First-principles data

r²SCAN run on Ag2InGaO4 [P-3m1], (11-20) surface, ending in Ag2InGaO4 over Ag2InGaO4 finished: outward displacement of the outermost Ag atoms relative to the slab centre = -0.13 Å, outward displacement of the outermost In atoms relative to the slab centre = 0.27 Å, outward displacement of the outermost Ga atoms relative to the slab centre = -0.63 Å
r²SCAN run on VBa2N3 [Cmce, orthorhombic], (001) facet, N-terminated, with Ba beneath finished: outward displacement of the outermost N atoms relative to the slab centre = -0.10 Å
r²SCAN+rVV10 run on CdC12N2H10Br2 [P-1], (01-1) surface, ending in H over Br finished: outward displacement of the outermost H atoms relative to the slab centre = 0.08 Å
r²SCAN run on Ta2MgSr3O9 [P-3m1, trigonal], (01-12) facet, terminated by a half layer of O, with SrTaO beneath finished: outward displacement of the outermost O atoms relative to the slab centre = 0.27 Å
r²SCAN+rVV10 run on Ag2HgSnSe4 [Pmn21], (100) surface, ending in AgSe over HgSnSe2 finished: outward displacement of the outermost Se atoms relative to the slab centre = 0.07 Å, outward displacement of the outermost Ag atoms relative to the slab centre = -0.93 Å
r²SCAN+U run on inverse spinel Al2NiO4 [P4122, tetragonal], (100) facet, terminated by a half layer of Ni2O4, with NiAl3O4 beneath finished: outward displacement of the outermost Ni atoms relative to the slab centre = -0.13 Å
r²SCAN run on CrB-type SrGe [Cmcm], (010) surface, ending in Sr over Ge finished: outward displacement of the outermost Sr atoms relative to the slab centre = -0.04 Å
r²SCAN run on Fe10Si [C2/m, monoclinic], (010) facet, Fe10Si-terminated, with Fe10Si beneath finished: outward displacement of the outermost Fe atoms relative to the slab centre = -0.01 Å, outward displacement of the outermost Si atoms relative to the slab centre = -0.05 Å